Computed values

formula & space group & method & result \\
\hline
Cs2RbAgCl4 & Cmcm & r2SCAN+rVV10 & abs(C$_Q$) for Rb 6.95 MHz; position of the highest-frequency peak in the rubidium NQR spectrum 3.53 MHz; electric field gradient V$_{zz}$ at Ag -1.27 ×10²¹ V/m²; Ag-site field-gradient asymmetry parameter 0.43 \\
Ru$_2$Cs$_2$OF$_{10}$ & P2/c, no. 13 & DFT (r2SCAN) & abs(C$_Q$) for Ru 58.3 MHz; position of the highest-frequency peak in the ruthenium NQR spectrum 17.1 MHz; electric field gradient V$_{zz}$ at O 5.92 ×10²¹ V/m²; O-site field-gradient asymmetry parameter 0.06; abs(C$_Q$) for O 3.66 MHz; position of the highest-frequency peak in the oxygen NQR spectrum 1.10 MHz \\
La2Ni4GaAs3 & P-4m2 & DFT (r2SCAN) & abs(C$_Q$) for Ga 37.1 MHz; position of the highest-frequency peak in the gallium NQR spectrum 18.6 MHz \\
Bi$_2$AuPdBa & P2$_1$/m, no. 11 & r2SCAN+rVV10 & abs(C$_Q$) for Pd 53.0 MHz; position of the highest-frequency peak in the palladium NQR spectrum 14.7 MHz \\
GaIr$_4$Ca$_2$Ge$_3$ & P$\bar{4}$m2, no. 115 & DFT (r2SCAN) & abs(C$_Q$) for Ga 9.50 MHz; position of the highest-frequency peak in the gallium NQR spectrum 4.75 MHz \\
C$_{14}$H$_{14}$B$_2$N$_2$O$_{12}$Pt & P$\bar{1}$, no. 2 & r2SCAN+rVV10 & abs(C$_Q$) for B 2.92 MHz; position of the highest-frequency peak in the boron NQR spectrum 1.48 MHz \\
SrZnTi2O6 & C2/c & DFT (r2SCAN) & abs(C$_Q$) for Zn 15.0 MHz; position of the highest-frequency peak in the zinc NQR spectrum 4.34 MHz; electric field gradient V$_{zz}$ at Ti -2.12 ×10²¹ V/m²; Ti-site field-gradient asymmetry parameter 0.23; abs(C$_Q$) for Ti 12.7 MHz; position of the highest-frequency peak in the titanium NQR spectrum 2.70 MHz \\
Ti$_6$BBi$_2$ & P$\bar{6}$2m, no. 189 & DFT (r2SCAN) & abs(C$_Q$) for Bi 97.1 MHz; position of the highest-frequency peak in the bismuth NQR spectrum 16.2 MHz \\
PtCo$_3$Sc$_2$ & R$\bar{3}$m, no. 166 & DFT (r2SCAN) & abs(C$_Q$) for Co 40.5 MHz; position of the highest-frequency peak in the cobalt NQR spectrum 8.30 MHz \\
Co$_4$LaNaP$_4$ & P4/mmm, no. 123 & DFT (r2SCAN) & abs(C$_Q$) for La 21.4 MHz; position of the highest-frequency peak in the lanthanum NQR spectrum 4.58 MHz; electric field gradient V$_{zz}$ at Co -1.64 ×10²¹ V/m²; Co-site field-gradient asymmetry parameter 0.47; abs(C$_Q$) for Co 16.6 MHz; position of the highest-frequency peak in the cobalt NQR spectrum 3.48 MHz \\
La6Ni4RuAl3Sn & P-6m2 & DFT (r2SCAN) & abs(C$_Q$) for Al 3.89 MHz; position of the highest-frequency peak in the aluminum NQR spectrum 1.15 MHz; electric field gradient V$_{zz}$ at Sn 10.7 ×10²¹ V/m²; Sn-site field-gradient asymmetry parameter 0.00 \\
VGe & P2$_1$3, no. 198 & DFT (r2SCAN) & abs(C$_Q$) for Ge 40.2 MHz; position of the highest-frequency peak in the germanium NQR spectrum 6.70 MHz \\
AlInMg$_5$ & P4/mmm, no. 123 & DFT (r2SCAN) & abs(C$_Q$) for Al 5.89 MHz; position of the highest-frequency peak in the aluminum NQR spectrum 1.77 MHz \\
InCu$_6$Pd$_{12}$ & R$\bar{3}$, no. 148 & DFT (r2SCAN) & abs(C$_Q$) for In 6.30 MHz; position of the highest-frequency peak in the indium NQR spectrum 1.05 MHz \\
BiLaO$_3$ & P2$_1$/c, no. 14 & DFT (r2SCAN) & abs(C$_Q$) for Bi 476 MHz; position of the highest-frequency peak in the bismuth NQR spectrum 79.0 MHz \\
GaLaSe$_2$ & P2$_1$/m, no. 11 & r2SCAN+rVV10 & abs(C$_Q$) for Ga 31.6 MHz; position of the highest-frequency peak in the gallium NQR spectrum 16.1 MHz \\
CuMgPtO4 & Imma & r2SCAN+U & abs(C$_Q$) for Mg 1.48 MHz; position of the highest-frequency peak in the magnesium NQR spectrum 0.405 MHz \\
AlRe$_3$Sc$_2$ & P6$_3$/mmc, no. 194 & DFT (r2SCAN) & abs(C$_Q$) for Re 1162 MHz; position of the highest-frequency peak in the rhenium NQR spectrum 313 MHz; electric field gradient V$_{zz}$ at Al -2.78 ×10²¹ V/m²; Al-site field-gradient asymmetry parameter 0.00; abs(C$_Q$) for Al 9.84 MHz; position of the highest-frequency peak in the aluminum NQR spectrum 2.95 MHz \\
MgPt4ZnGa2 & R-3m & DFT (r2SCAN) & abs(C$_Q$) for Zn 3.87 MHz; position of the highest-frequency peak in the zinc NQR spectrum 1.16 MHz; electric field gradient V$_{zz}$ at Ga 1.10 ×10²¹ V/m²; Ga-site field-gradient asymmetry parameter 0.00; abs(C$_Q$) for Ga 4.56 MHz; position of the highest-frequency peak in the gallium NQR spectrum 2.28 MHz \\
TiBi$_2$O$_5$ & Cmcm, no. 63 & DFT (r2SCAN) & abs(C$_Q$) for Ti 17.9 MHz; position of the highest-frequency peak in the titanium NQR spectrum 3.83 MHz \\
ZrGeTe3Se & Cmc21 & r2SCAN+rVV10 & abs(C$_Q$) for Ge 56.6 MHz; position of the highest-frequency peak in the germanium NQR spectrum 9.42 MHz; electric field gradient V$_{zz}$ at Se 37.6 ×10²¹ V/m²; Se-site field-gradient asymmetry parameter 0.08 \\
β-Mn2V2O7 & C2/m & r2SCAN+U & abs(C$_Q$) for V 8.52 MHz; position of the highest-frequency peak in the vanadium NQR spectrum 1.82 MHz \\
Pd6In2Sb & P-62m & DFT (r2SCAN) & abs(C$_Q$) for Sb 147 MHz; position of the highest-frequency peak in the antimony NQR spectrum 44.2 MHz \\
Zr$_2$N & P4$_2$/mnm, no. 136 & DFT (r2SCAN) & abs(C$_Q$) for N 0.087 MHz; position of the highest-frequency peak in the nitrogen NQR spectrum 0.082 MHz \\